Compound & System & Theory & Remark & Result \\
\hline
4H-SiC & (B_Si + Ga_Si) complex, 4H, q = 0, C1 defect symmetry & RPBE at r²SCAN's lattice & - & minimum B-C bond distance at the defect in the 96-site cell with one k-point 1.658 angstrom \\
anatase TiO2 co-doped with 1 Dy substituting for Ti and 1 interstitial H per 16 formula units & lowest-energy configuration found, zero stress, space group Pm, axes of the ideal anatase cell with a ≤ b & PBEsol on r²SCAN+rVV10 geometries & not checked against measurements & mean Born effective charge Z*_aa of Ti 6.26 e; ⟨Z*_bb⟩ of Ti 6.35 e; mean Z*_cc(Ti) 5.57 e; mean Born effective charge Z*_aa of Dy 3.99 e; ⟨Z*_bb⟩ of Dy 4.52 e; mean Z*_cc(Dy) 4.21 e \\